{"formula": "WV₂C", "sg": "Cmcm", "case": "+2% axial strain in the [100] direction", "xc": "r²SCAN", "density of states within about 0.2 eV of the Fermi level [states/eV per atom]": 0.450, "energy relative to the unstrained cell [meV/atom]": 4.744, "uniaxial stress, positive in tension [GPa]": 6.911}